DFT results

[transition-state theory on r2SCAN+rVV10] Zn₂SiO₄ (amorphous), reaction Si-O + H2 → Si-H + H-O of one molecule with one Si-O bond, for cleavage of one typical Si–O bond of length 1.61 Å, Si center bound to 4 O, departing O bound to 1 Si and 2 Zn, angles at O of 118° and 148° to the bond (remark: not checked against measurements; a learned potential made the glass; other bonds change too; reducing the cations instead may be far more favourable; the highest of 2 saddles; rough, as the saddle's unstable mode wasn't resolved; the attacked bond doesn't fully break; a higher saddle may lie on the way; no tunnelling or back reaction): log10(A/s⁻¹) at 25 °C (ZPE term included in A) = 10.4, log10(A/s⁻¹) at 400 °C (ZPE term included in A) = 11.1, log10(A/s⁻¹) at 900 °C (ZPE term included in A) = 11.2
[transition-state theory on r2SCAN+rVV10] GeSe₂ (amorphous), reaction Se-Se + H2 → Se-H + H-Se of one molecule with one Se-Se bond, at one 2.31 Å bond picked for a low transition state and for a low product, with the attacked Se bonded to 1 Se and 1 Ge, and the leaving Se to 1 Se and 1 Ge at an angle of 100° to the bond (remark: not checked against measurements; a learned potential made the glass; other bonds change too; the highest of 2 saddles; a higher saddle may lie on the way; no tunnelling or back reaction): log10(A/s⁻¹) at 900 °C (ZPE term included in A) = 9.6